Computed values

At the WC level, MgHgZn$_2$S$_4$ [I-42m] (remark: doubtful: it includes the strain energy of another functional's geometry) shows a formation energy of -0.81 eV/atom. According to TPSS, AuZn$_5$ [P4/mmm] (remark: doubtful: it includes the strain energy of another functional's geometry) has a formation energy of -0.04 eV/atom. At the MACE-MPA-0 (machine-learned potential) level, Fe$_7$InAl$_4$ [P-3m1] shows a shear modulus (Hill average) of 68.11 GPa, a Young's modulus (Hill average) of 176.8 GPa, an elastic constant C11 of 267.4 GPa, an elastic constant C12 of 94.54 GPa, an elastic constant C13 of 80.48 GPa and an elastic constant C33 of 268.4 GPa. At the SevenNet-0 (machine-learned potential) level, Pt$_{12}$FeNi$_2$ [I4/m] shows a lowest optical phonon at the zone centre (negative if imaginary) of 58.98 cm⁻¹. At the MS-PBEl level, Pt$_5$NiGe$_3$ [Amm2] (at 12 GPa) shows a density of states within about 0.2 eV of the Fermi level of 0.253 states/eV per atom. According to r²SCAN+rVV10, TaMoCo$_3$Cu [R3m] has a magnetic moment of 1.10 μB/atom. According to vdW-DF, B$_3$N$_2$P [Fmm2] (remark: doubtful) has a hole mass (harmonic mean over directions) of 0.477 m_e. At the r²SCAN level, Cs$_2$PbHgCl$_6$ [Fm-3m] (-1.2% uniaxial deformation along [111]) shows a hole mass (harmonic mean over directions) of 0.485 m_e, an energy relative to the unstrained cell of 0.337 meV/atom and a uniaxial stress, positive in tension of -0.258 GPa.